## tetragonal Ca2ZnSb2 (I-42d, No. 122), (001)-oriented surface
r2SCAN+rVV10 results
surface energy γ: 0.75 J m⁻²

## cubic FeIrGaGe (F-43m, No. 216), (110)-oriented surface
r²SCAN results
surface energy γ: 0.97 J m⁻²